Calculated properties

Nb2SiSb3 [P-4m2]
functional: PBEsol
resistivity times mean free path, ρλ (in the basal plane): 24.79 10⁻¹⁶ Ω m²
resistivity times mean free path, ρλ (along c): 39.27 10⁻¹⁶ Ω m²
Poisson's ratio (Hill average): 0.292

ZnScZr2 [P4mm], in the MgScZr2 lattice
functional: PBEsol
resistivity times mean free path, ρλ (in the basal plane): 13.89 10⁻¹⁶ Ω m²
resistivity times mean free path, ρλ (along c): 25.27 10⁻¹⁶ Ω m²

YCu2P2 [P-3m1]
functional: PBEsol
resistivity times mean free path, ρλ (in the basal plane): 12.34 10⁻¹⁶ Ω m²
resistivity times mean free path, ρλ (along c): 11.69 10⁻¹⁶ Ω m²
Poisson's ratio (Hill average): 0.324
longitudinal speed of sound in a polycrystal: 5.633 km/s
transverse speed of sound in a polycrystal: 2.877 km/s
elastic Debye temperature: 378.2 K

Rh [P63/mmc], +2% biaxial strain in the (0001) plane, other dimensions held
functional: PBEsol
resistivity times mean free path, ρλ (in the basal plane): 4.351 10⁻¹⁶ Ω m²
resistivity times mean free path, ρλ (along c): 3.635 10⁻¹⁶ Ω m²
energy relative to the unstrained cell: 22.61 meV/atom
mean in-plane stress, positive in tension: 12.37 GPa

YZrSb [P4/nmm]
functional: PBEsol
resistivity times mean free path, ρλ (in the basal plane): 11.16 10⁻¹⁶ Ω m²
resistivity times mean free path, ρλ (along c): 35.73 10⁻¹⁶ Ω m²
Poisson's ratio (Hill average): 0.310

Ba2MgAu [P4/mmm]
functional: r2SCAN
resistivity times mean free path, ρλ (in the basal plane): 14.27 10⁻¹⁶ Ω m²
resistivity times mean free path, ρλ (along c): 15.61 10⁻¹⁶ Ω m²

In2NAs [P-4m2], (001) in-plane biaxial strain of -2.4%
functional: PBEsol
resistivity times mean free path, ρλ (in the basal plane): 33.19 10⁻¹⁶ Ω m²
resistivity times mean free path, ρλ (along c): 93.75 10⁻¹⁶ Ω m²
energy relative to the unstrained cell: 7.363 meV/atom
mean in-plane stress, positive in tension: -2.300 GPa

fluorite-type CoSi2 [Fm-3m], +1% biaxial strain in the (111) plane
functional: r2SCAN
resistivity times mean free path, ρλ (in the basal plane): 9.425 10⁻¹⁶ Ω m²
resistivity times mean free path, ρλ (along c): 9.344 10⁻¹⁶ Ω m²
energy relative to the unstrained cell: 2.910 meV/atom
mean in-plane stress, positive in tension: 3.691 GPa

SrTaN2 [R-3m]
functional: LDA
resistivity times mean free path, ρλ (in the basal plane): 10.35 10⁻¹⁶ Ω m²
resistivity times mean free path, ρλ (along c): 15.79 10⁻¹⁶ Ω m²

Pt3Cu [I4/mmm]
functional: PBEsol
resistivity times mean free path, ρλ (in the basal plane): 6.809 10⁻¹⁶ Ω m²
resistivity times mean free path, ρλ (along c): 9.484 10⁻¹⁶ Ω m²

BaAu2In [R-3m]
functional: PBEsol
resistivity times mean free path, ρλ (in the basal plane): 11.69 10⁻¹⁶ Ω m²
Poisson's ratio (Hill average): 0.333
longitudinal speed of sound in a polycrystal: 2.811 km/s
transverse speed of sound in a polycrystal: 1.407 km/s
elastic Debye temperature: 157.1 K

TiAlC [P4/nmm]
functional: PBEsol
resistivity times mean free path, ρλ (in the basal plane): 9.550 10⁻¹⁶ Ω m²
resistivity times mean free path, ρλ (along c): 8.200 10⁻¹⁶ Ω m²
Poisson's ratio (Hill average): 0.394

Al [Fm-3m], -2.4% uniaxial strain along [111]
functional: OFR2
resistivity times mean free path, ρλ (in the basal plane): 5.056 10⁻¹⁶ Ω m²
resistivity times mean free path, ρλ (along c): 5.483 10⁻¹⁶ Ω m²

La3ZnIn2 [P4/mmm]
functional: PBEsol
resistivity times mean free path, ρλ (in the basal plane): 23.70 10⁻¹⁶ Ω m²
resistivity times mean free path, ρλ (along c): 17.09 10⁻¹⁶ Ω m²
Poisson's ratio (Hill average): 0.306
longitudinal speed of sound in a polycrystal: 3.431 km/s
transverse speed of sound in a polycrystal: 1.812 km/s
elastic Debye temperature: 198.7 K

TiAl2Si [I4/mmm]
functional: TM
resistivity times mean free path, ρλ (in the basal plane): 15.49 10⁻¹⁶ Ω m²
resistivity times mean free path, ρλ (along c): 14.87 10⁻¹⁶ Ω m²

Sc2Al [I4/mmm]
functional: r2SCAN
resistivity times mean free path, ρλ (in the basal plane): 13.02 10⁻¹⁶ Ω m²
resistivity times mean free path, ρλ (along c): 16.14 10⁻¹⁶ Ω m²